First-principles data

| Compound | Space group | System | measured | Method | Remark | Result |
|---|---|---|---|---|---|---|
| Cr2 Pt4 Rh3 | C2/m | (001) slab, film thickness 22.9 Å | - | DFT (PBEsol) | not the ground state | WF 4.79 eV |
| Ag2 K1 O4 V1 | I-42m | - | - | OFR2 | - | calculated max. energy gap near EF 1.150 eV; calculated gap between the highest occupied and lowest unoccupied levels 1.150 eV |
| F6 Li1 Rh1 | R-3 | rhodium-site iron, 1 out of 4 | - | DFT (PBEsol) | doubtful | max. atomic spin moment ms 2.265 Bohr magnetons |
| Hg2Zn3Se4Te | Imm2 | - | - | DFT (PBEsol) | - | arithmetic mean of the Voigt and Reuss shear moduli 20.38 GPa; Hill-averaged Young's modulus 54.54 GPa; ν (Hill average) 0.338; polycrystalline longitudinal elastic wave velocity vl 3.537 km s⁻¹; polycrystalline transverse sound velocity 1.750 km s⁻¹; Debye temperature (elastic) 197.5 K |
| Ba1 Si6 | Cmcm | neutral vacancy on the silicon sublattice (site 2 of 3), Si-rich case, periodic cell with 28 atoms | - | HSE06 hybrid DFT | doubtful: it includes the strain energy of another functional's geometry | defect formation energy 0.90 eV |
| Ag3 Se3 Sn1 | R-3 | neutral selenium-on-tin antisite defect, 28-atom supercell, elemental reference states | - | r²SCAN+rVV10 | doubtful: it includes the strain energy of another functional's geometry | defect formation energy 2.10 eV |
| ordered GaTe0.125Se0.375S0.5 | Pm | sulfur-site bromine (site 1 of 4), 1 out of 8 | - | N12 | doubtful: it includes the strain energy of another functional's geometry | substitutional energy 1.18 eV |
| SiSSe | P21/c | - | SiSSe (phase not stated): density = 2.63 g/cm³ (orthorhombic, shock-synthesised) | HSE06+D3 | - | lattice parameter a 6.776 angstrom; unit cell dimension b 7.855 angstrom; length of lattice vector c 6.185 angstrom; mass density 2.935 g/cc; mean nearest-neighbour distance 2.175 angstrom; conventional unit-cell parameter β 107.0 ° |
| Br6 La1 Na1 Sr1 | P3 | neutral vacancy on the bromine sublattice (next to 8 Br, 1 La, 1 Na and 2 Sr), cell size N_atoms = 27 | - | r2SCAN meta-GGA | - | average outward displacement of the defect's nearest neighbors -0.020 angstrom; maximum host-atom displacement 0.301 angstrom |
| Pb6S2TeSe3 | Cm | - | - | HSE06 hybrid DFT | doubtful: it includes the strain energy of another functional's geometry | Pb3STe2–Pb3SSe2 mixing energy (P-3m1 endmembers as reference) 6.483 meV per atom |
| Ga3Al3PAs5 | Pm | neutral Al vacancy (site 1 of 3), 24-atom cell, from the pure elements | - | DFT (PBEsol) | doubtful | defect formation energy 3.51 eV |
| ordered PtS0.5SeTe0.5 | P2_1 | freestanding sheet, 2 ML | - | mTASK | doubtful | ionisation energy 5.69 eV |
| Nb2 S8 Sn1 Zr1 | P3m1 | tin-site lead, 1 out of 4 | - | rVV10 | - | substitutional energy 1.43 eV |
| scheelite-type strontium tungstate | - | tungsten-site scandium, 1 out of 10 | - | HSE06 hybrid DFT | - | substitutional energy 5.13 eV |
| Co1 Cu1 Pt1 Ti1 | P2_1/m | - | - | HSE06 hybrid DFT | - | calculated energy band gap 0.00 eV |
| Al4 Co3 | R-3m | - | - | optB86b-vdW+SOC | - | mean density of states in a window of roughly ±0.2 eV centred on EF 0.700 states/eV per atom |
| Ge2 Mn3 Si1 Zr3 | - | (10-10)-cut slab, about 11 Å thick, orientation given in the ordered crystal's axes, with lead in place of the outermost germanium | - | DFT (PBEsol) | - | WF 3.84 eV |
| C3 V4 | Cmmm | - | - | WC | - | mean density of states in a window of roughly ±0.4 eV centred on EF 0.589 states/eV per atom |
| Cl2 P1 Rh1 | P3m1 | - | - | HISS | - | calculated energy band gap 3.59 eV |
| Ir1 Mg1 Zn1 | Imma | iridium-site gold, doped with 12.5% gold | - | DFT (PBEsol) | - | mean density of states in a window of roughly ±0.4 eV centred on EF 0.469 states/eV per atom |
| Br6 Ga2 Pb1 | R3 | neutral lead-on-gallium antisite defect (site 1 of 2), 36-atom supercell, elemental reference states | - | DFT-LDA | doubtful: it includes the strain energy of another functional's geometry | defect formation energy 0.74 eV |
| ordered Ga0.5Al0.5As0.75Sb0.25 | Cmm2 | neutral vacancy on the arsenic sublattice (site 2 of 2), 32-atom supercell, elemental reference states | - | r2SCAN meta-GGA | - | defect formation energy 3.67 eV |
| Ga8 N7 P1 | Cm | neutral vacancy on the gallium sublattice (site 2 of 6), cell size N_atoms = 32 | - | r2SCAN meta-GGA | - | net spin magnetic moment per cell 1 Bohr magnetons; max. atomic spin moment ms 0.251 Bohr magnetons |
| double perovskite strontium aluminum tantalate | Fm-3m | - | - | evGW0@r²SCAN | - | calculated max. energy gap near EF 5.840 eV; calculated gap between the highest occupied and lowest unoccupied levels 5.840 eV |